According to HSE06 on r2SCAN geometries, a Zn atom (neighbours O at 1.87, 1.95, 2.02 and 2.11 Å; nearest metal Ga at 2.76 Å; 4.25 Å from the defect) at an O vacancy (charge +1; the missing O was bonded to 2 In and 1 Ga; nearest metals In at 2.1 Å, Ga at 2.5 Å, In at 2.6 Å, Zn at 3.1 Å and In at 4.0 Å) in amorphous In-Ga-Zn-O (In:Ga:Zn = 1:1:2) (remark: not checked against measurements; a learned potential made the glass; the isotropic part lacks core polarization; this form is never the stable one in HSE06) has an isotropic HFCC of ⁶⁷Zn of 31.2 MHz, a principal ⁶⁷Zn hyperfine coupling constant of smallest magnitude of 30.1 MHz, a principal ⁶⁷Zn hyperfine coupling constant of intermediate magnitude of 30.3 MHz and a largest-magnitude ⁶⁷Zn A-tensor principal component of 33.4 MHz. At the HSE06 on r2SCAN geometries level, a Zn atom (neighbours O at 1.89, 1.97 and 2.02 Å; nearest metal Ga at 2.78 Å; 1.72 Å from the defect) at an O vacancy (charge +1; the missing O was bonded to 1 Ga and 2 Zn; nearest metals Zn at 1.7 Å, Ga at 1.9 Å, Zn at 2.1 Å, Ga at 3.1 Å and Ga at 3.4 Å) in amorphous gallium zinc oxide with an atomic Ga:Zn ratio of 1:1 (remark: not checked against measurements; a learned potential made the glass; the isotropic part lacks core polarization; this form is never the stable one in HSE06) shows an isotropic HFCC of ⁶⁷Zn of 152 MHz, a principal ⁶⁷Zn hyperfine coupling constant of smallest magnitude of 139 MHz, a principal ⁶⁷Zn hyperfine coupling constant of intermediate magnitude of 143 MHz and a largest-magnitude ⁶⁷Zn A-tensor principal component of 174 MHz. At the HSE06 on r2SCAN geometries level, a Zn atom (neighbours O at 1.89, 1.94 and 1.99 Å; H at 1.68 Å; nearest metal Ga at 3.16 Å; 1.68 Å from the defect) at an O vacancy holding one H (charge 0; as H on metal; the missing O was bonded to 2 Ga and 1 Zn; nearest metals Ga at 1.6 Å, Ga at 1.9 Å, Zn at 2.2 Å, Ga at 3.2 Å and Ga at 3.3 Å) in amorphous In-Ga-Zn-O (In:Ga:Zn = 1:3:2) (remark: not checked against measurements; a learned potential made the glass; the isotropic part lacks core polarization; this form is never the stable one in HSE06) shows an isotropic HFCC of ⁶⁷Zn of 75.5 MHz, a principal ⁶⁷Zn hyperfine coupling constant of smallest magnitude of 68.9 MHz, a principal ⁶⁷Zn hyperfine coupling constant of intermediate magnitude of 70.3 MHz and a largest-magnitude ⁶⁷Zn A-tensor principal component of 87.2 MHz. According to LAK on r2SCAN geometries, a Zn atom (neighbours O at 1.93, 1.98, 2.02 and 2.19 Å; H at 1.80 Å; nearest metal Zn at 2.85 Å; 1.8 Å from the defect) at interstitial H (charge 0; as H on metal; nearest metals Zn at 1.8 Å, Zn at 1.8 Å, Ga at 2.4 Å, Ga at 2.7 Å and Zn at 3.0 Å) in amorphous In-Ga-Zn-O (In:Ga:Zn = 1:3:6) (remark: a learned potential made the glass; the structure isn't a minimum in HSE06; the isotropic part lacks core polarization; this form is never the stable one in HSE06) has an isotropic HFCC of ⁶⁷Zn of -33.3 MHz, a principal ⁶⁷Zn hyperfine coupling constant of smallest magnitude of -19.8 MHz, a principal ⁶⁷Zn hyperfine coupling constant of intermediate magnitude of -37.2 MHz and a largest-magnitude ⁶⁷Zn A-tensor principal component of -43.1 MHz. At the LAK on r2SCAN geometries level, a Zn atom (neighbours O at 1.88, 1.89, 1.97 and 2.13 Å; nearest metal Ga at 2.92 Å; 4.53 Å from the defect) at an O vacancy (charge +1; the missing O was bonded to 1 Ga and 2 Zn; nearest metals Zn at 1.8 Å, Ga at 1.8 Å, Zn at 2.3 Å, Zn at 2.6 Å and Zn at 3.2 Å) in non-crystalline InGaZnO<sub>4</sub> (remark: not checked against measurements; a learned potential made the glass; it may ionize in a larger cell; the isotropic part lacks core polarization; this form is never the stable one in HSE06) shows an isotropic HFCC of ⁶⁷Zn of 15.7 MHz, a principal ⁶⁷Zn hyperfine coupling constant of smallest magnitude of 14.9 MHz, a principal ⁶⁷Zn hyperfine coupling constant of intermediate magnitude of 15.2 MHz and a largest-magnitude ⁶⁷Zn A-tensor principal component of 16.9 MHz. According to r2SCAN, a Zn atom (neighbours O at 1.90, 1.94 and 2.11 Å; nearest metal Ga at 2.61 Å; 5.11 Å from the defect) at an O vacancy holding one H (charge 0; as H on metal; the missing O was bonded to 1 Ga and 2 Zn; nearest metals Zn at 1.4 Å, Zn at 2.0 Å, Ga at 2.6 Å, Ga at 3.2 Å and Zn at 3.5 Å) in amorphous gallium zinc oxide with an atomic Ga:Zn ratio of 1:2 (remark: not checked against measurements; a learned potential made the glass; the isotropic part lacks core polarization; this form is never the stable one in HSE06) has an isotropic HFCC of ⁶⁷Zn of 219 MHz, a principal ⁶⁷Zn hyperfine coupling constant of smallest magnitude of 204 MHz, a principal ⁶⁷Zn hyperfine coupling constant of intermediate magnitude of 211 MHz and a largest-magnitude ⁶⁷Zn A-tensor principal component of 242 MHz. At the r2SCAN level, a Zn atom (neighbours O at 1.95, 1.98, 2.08 and 2.18 Å; H at 1.73 Å; nearest metal Zn at 3.06 Å; 1.73 Å from the defect) at interstitial H (charge 0; as H on metal; nearest metals Zn at 1.7 Å, Zn at 2.0 Å, Zn at 3.0 Å, Zn at 3.2 Å and In at 3.3 Å) in amorphous In-Ga-Zn oxide (In:Ga:Zn = 1:1:4) (remark: a learned potential made the glass; the structure isn't a minimum in HSE06; the isotropic part lacks core polarization; this form is never the stable one in HSE06) shows an isotropic HFCC of ⁶⁷Zn of -69.1 MHz, a principal ⁶⁷Zn hyperfine coupling constant of smallest magnitude of -50.4 MHz, a principal ⁶⁷Zn hyperfine coupling constant of intermediate magnitude of -67.3 MHz and a largest-magnitude ⁶⁷Zn A-tensor principal component of -89.7 MHz. At the HSE06 on r2SCAN geometries level, a Zn atom (neighbours O at 1.95, 1.98, 2.01 and 2.06 Å; H at 1.88 Å; nearest metal Zn at 2.87 Å; 1.88 Å from the defect) at interstitial H (charge 0; as H on metal; nearest metals Zn at 1.8 Å, Zn at 1.9 Å, Zn at 2.6 Å, Ga at 2.6 Å and Zn at 3.0 Å) in amorphous In-Ga-Zn-O (In:Ga:Zn = 2:1:3) (remark: a learned potential made the glass; the structure isn't a minimum in HSE06; the isotropic part lacks core polarization; this form is never the stable one in HSE06) shows an isotropic HFCC of ⁶⁷Zn of -34.6 MHz, a principal ⁶⁷Zn hyperfine coupling constant of smallest magnitude of -23.1 MHz, a principal ⁶⁷Zn hyperfine coupling constant of intermediate magnitude of -37.4 MHz and a largest-magnitude ⁶⁷Zn A-tensor principal component of -43.2 MHz.